Simulation summary

## Mg2AuAl (space group P6_3/mmc, No. 194)
DFT-r2SCAN results
reflectance (450 nm): 60 %
reflectance (550 nm): 61 %
reflectance (633 nm): 59 %
reflectance (650 nm): 59 %

## As3P (space group Cmcm)
DFT-r2SCAN results
reflectance (450 nm): 59 %
reflectance (550 nm): 56 %
reflectance (633 nm): 55 %
reflectance (650 nm): 55 %

## BaOs2P2 (space group I4/mmm, No. 139)
DFT-r2SCAN results
reflectance (450 nm): 37 %
reflectance (550 nm): 34 %
reflectance (633 nm): 48 %
reflectance (650 nm): 50 %

## Nb3Ir2Pt (space group P4/mmm, No. 123)
DFT-r2SCAN results
reflectance (450 nm): 58 %
reflectance (550 nm): 58 %
reflectance (633 nm): 57 %
reflectance (650 nm): 57 %

## Sc4Pt3Ge (space group R-3m, No. 166)
DFT-r2SCAN results
reflectance (450 nm): 33 %
reflectance (550 nm): 40 %
reflectance (633 nm): 46 %
reflectance (650 nm): 49 %

## RbYCu2Sb2 (space group P-3m1)
r2SCAN+rVV10 results
reflectance (450 nm): 40 %
reflectance (550 nm): 40 %
reflectance (633 nm): 45 %
reflectance (650 nm): 45 %

## WB2 (space group R-3m, No. 166)
DFT-r2SCAN results
reflectance (450 nm): 46 %
reflectance (550 nm): 45 %
reflectance (633 nm): 50 %
reflectance (650 nm): 52 %

## ordered Zr0.25Ti0.75Ru (space group Pmmm, No. 47)
DFT-r2SCAN results
reflectance (450 nm): 59 %
reflectance (550 nm): 58 %
reflectance (633 nm): 58 %
reflectance (650 nm): 58 %

## Ti4InC2 (space group R-3m)
DFT-r2SCAN results
reflectance (450 nm): 45 %
reflectance (550 nm): 46 %
reflectance (633 nm): 49 %
reflectance (650 nm): 51 %

## Ba2HfAs3 (space group Cmcm, No. 63)
r2SCAN+rVV10 results
reflectance (450 nm): 34 %
reflectance (550 nm): 32 %
reflectance (633 nm): 32 %
reflectance (650 nm): 32 %

## SrGe (space group Cmcm, No. 63)
DFT-r2SCAN results
reflectance (450 nm): 45 %
reflectance (550 nm): 39 %
reflectance (633 nm): 38 %
reflectance (650 nm): 38 %

## Ca3Ag4In4 (space group Immm, No. 71)
DFT-r2SCAN results
reflectance (450 nm): 60 %
reflectance (550 nm): 60 %
reflectance (633 nm): 59 %
reflectance (650 nm): 59 %

## YSc4Al5 (space group P4/mmm, No. 123)
DFT-r2SCAN results
reflectance (450 nm): 55 %
reflectance (550 nm): 60 %
reflectance (633 nm): 61 %
reflectance (650 nm): 61 %

## SrSb2 (space group P2_1/m, No. 11)
r2SCAN+rVV10 results
reflectance (450 nm): 51 %
reflectance (550 nm): 47 %
reflectance (633 nm): 46 %
reflectance (650 nm): 46 %

## SrZrRh (space group P4/nmm, No. 129)
DFT-r2SCAN results
reflectance (450 nm): 46 %
reflectance (550 nm): 40 %
reflectance (633 nm): 45 %
reflectance (650 nm): 47 %

## Mg5Au6 (space group Immm)
DFT-r2SCAN results
reflectance (450 nm): 84 %
reflectance (550 nm): 84 %
reflectance (633 nm): 83 %
reflectance (650 nm): 83 %

## Sr2PtP2 (space group C2/m)
DFT-r2SCAN results
reflectance (450 nm): 32 %
reflectance (550 nm): 31 %
reflectance (633 nm): 35 %
reflectance (650 nm): 36 %

## CaNb2Rh3 (space group P4/mmm, No. 123)
DFT-r2SCAN results
reflectance (450 nm): 52 %
reflectance (550 nm): 47 %
reflectance (633 nm): 52 %
reflectance (650 nm): 52 %

## YTiIr2 (space group Fm-3m, No. 225)
DFT-r2SCAN results
reflectance (450 nm): 42 %
reflectance (550 nm): 44 %
reflectance (633 nm): 56 %
reflectance (650 nm): 59 %

## RhIrPt (space group P3m1)
DFT-r2SCAN results
reflectance (450 nm): 75 %
reflectance (550 nm): 77 %
reflectance (633 nm): 79 %
reflectance (650 nm): 79 %

## Pd6AlSn2 (space group P-62m, No. 189)
DFT-r2SCAN results
reflectance (450 nm): 54 %
reflectance (550 nm): 58 %
reflectance (633 nm): 51 %
reflectance (650 nm): 49 %

## Li3Rh2Ga3 (space group R3m, No. 160)
DFT-r2SCAN results
reflectance (450 nm): 50 %
reflectance (550 nm): 58 %
reflectance (633 nm): 64 %
reflectance (650 nm): 67 %

## Ni5GaBi (space group P4/mmm, No. 123)
DFT-r2SCAN results
reflectance (450 nm): 52 %
reflectance (550 nm): 64 %
reflectance (633 nm): 66 %
reflectance (650 nm): 67 %

## Y4ZrSb5 (space group I4/mmm, No. 139)
r2SCAN+rVV10 results
reflectance (450 nm): 41 %
reflectance (550 nm): 39 %
reflectance (633 nm): 38 %
reflectance (650 nm): 38 %